In₂CuPd₃ (P4/mmm), (110) surface plane, film 4.6 angstroms in thickness by HSE12s -> calculated band gap 0.00 eV
CrSeBr (Pmmn) by PBEsol+DMFT -> largest lasting moment of a d shell in the paramagnet 3.288 μB, largest instantaneous moment of a d shell 3.478 μB
Al₂Cu₂Ag (P4/mbm) by DFT (PBEsol) -> density of states within about 0.2 eV of the Fermi level 0.261 states/eV per atom, elastic constant C11 118.2 GPa, elastic constant C12 131.4 GPa, elastic constant C13 112.0 GPa, elastic constant C33 170.5 GPa, elastic constant C44 60.42 GPa
Zr₂TiHfS₈ (C2) by HSE06+D3 -> volume 22.1 Å³/atom
TaSi₃C₄ (P3m1), B_C center (site 3 of 4), substitution level 1/16 by r2SCAN meta-GGA -> lattice constant a 3.178 Å, lattice constant c 10.52 Å, mean distance from the doped site to its 4 nearest neighbours 1.949 Å, change in volume per atom 1.265 %
Al₂Co₃Si (P4/mmm), Sn_Al center, substitution level 1/8 by DFT (PBEsol) -> density of states within about 0.4 eV of the Fermi level 0.561 states/eV per atom, spin polarisation near the Fermi level 2.15 %, net spin moment of the cell 1.403 μB, largest spin moment on one atom 0.243 μB
TiPt (P4/mmm), (110) surface, 17.7 Å film by PET-MAD-S 1.6 (machine-learned potential) -> surface energy 2.18 J/m2
K₂Se₅ (C2/m), (010) surface plane, film 12.4 angstroms in thickness by DFT (PBEsol) -> ionization energy 4.48 eV
HgCd₃S₄ (Pm), Mn_Cd center (site 2 of 3), substitution level 1/12 by DFT (PBEsol) -> calculated widest gap near the Fermi level 0.396 eV, calculated gap between filled and empty levels 0.396 eV
Al₂Pt₂FeMnTi₂ (P4̄m2), neutral Ti_Fe center, supercell size: 32 atoms, reference: pure elements by SevenNet-l3i5 (machine-learned potential) -> defect formation energy 0.21 eV
NiAgCu2 (R3m), (11-20) surface, 3.9 Å film by r2SCAN meta-GGA -> surface energy 1.53 J/m2
Hg₄Mg₂Se₃Te₃ (P1) by r2SCAN meta-GGA -> lattice constant a 4.490 Å, lattice constant b 8.945 Å, lattice constant c 9.911 Å
MgHgCu8P4 (C2/m) by PET-OMAD-S (machine-learned potential) -> elastic Debye temperature 263.6 K
AlCoTi (Cmcm) by mBEEF -> density of states within about 0.2 eV of the Fermi level 0.600 states/eV per atom
PtRhGe (F4̄3m), neutral V_Pt center, supercell size: 24 atoms, reference: pure elements by DFT-LDA (remark: doubtful: it includes the strain energy of another functional's geometry) -> defect formation energy 1.83 eV
NiCu₃Te₂Se₂ (Cmm2) by revTPSS -> density of states within about 0.4 eV of the Fermi level 0.742 states/eV per atom
In₅CoLa (P4/mmm), Sr_La center, substitution level 1/4 by vdW-DF-cx -> density of states within about 0.4 eV of the Fermi level 0.476 states/eV per atom
La3Co2In4 (P3), neutral In-on-Co antisite (9-fold site), 27-atom cell by DFT (PBEsol) -> mean outward shift of the defect site's first shell of neighbours 0.142 Å, largest shift of a host atom 0.235 Å
Rh₄IrNb₅ (P4/mmm) by SevenNet-0 (machine-learned potential) -> elastic constant C44 58.12 GPa, Poisson's ratio (Hill average) 0.411, longitudinal speed of sound in a polycrystal 5.095 km/s, transverse speed of sound in a polycrystal 1.984 km/s, elastic Debye temperature 265.1 K
Cu₂SiO₃ (Cmc2₁), (110) surface plane, film 4.7 angstroms in thickness by GAM -> ionization energy 5.85 eV
Cr3Si-type Nb₃Si, Sb_Nb center, substitution level 1/24 by HSE06 hybrid DFT -> substitution energy 0.04 eV
Co₈MoNb₂Ta (P4̄m2), Hf_Nb center, substitution level 1/4 by r2SCAN meta-GGA (remark: doubtful: the cells may be in different spin or electronic states, so their differences needn't come from the stated change) -> density of states within about 0.4 eV of the Fermi level 1.003 states/eV per atom, net spin moment of the cell 26.73 μB
Ga₆Cu₅ScSi (P1), pair in the far arrangement by DFT-LDA -> density of states within about 0.4 eV of the Fermi level 0.276 states/eV per atom
SrAl2S4 (I422) by r2SCAN meta-GGA -> energy of formation -1.69 eV/atom
SnCdK₂S₄ (I4̄2m), (001) surface plane, film 10.1 angstroms in thickness by optB88-vdW (remark: doubtful: it includes the strain energy of another functional's geometry) -> surface energy 0.90 J/m2
HfScP₂ (I4₁/amd), (110) surface plane, film 7.4 angstroms in thickness by r2SCAN meta-GGA -> density of states within about 0.2 eV of the Fermi level 0.478 states/eV per atom
IrTe6I3 (R-3c) by rMGGAC -> calculated widest gap near the Fermi level 1.495 eV, calculated gap between filled and empty levels 1.495 eV
Mo₄S₇Te (Cm), neutral V_S center (site 4 of 7), supercell size: 24 atoms, reference: pure elements by DFT-LDA (remark: doubtful: it includes the strain energy of another functional's geometry) -> defect formation energy 3.61 eV
Ga₂Se₃ (I4₁md), neutral Se_Ga center, calculated in a cell of 40 atoms by HSE06 hybrid DFT -> mean outward shift of the defect site's first shell of neighbours 0.172 Å, largest shift of a host atom 0.438 Å
Nb₁₃Ti₃ (Amm2) by OFR2 -> density of states within about 0.4 eV of the Fermi level 1.518 states/eV per atom
AlMnCrTi (F4̄3m) by MACE-MPA-0 (machine-learned potential) -> longitudinal speed of sound in a polycrystal 6.527 km/s, transverse speed of sound in a polycrystal 3.891 km/s, elastic Debye temperature 538.0 K
Mg2CdHgSe4 (Cm), (010) surface, 4.3 Å film by HSE06 hybrid DFT -> calculated smallest direct gap 3.052 eV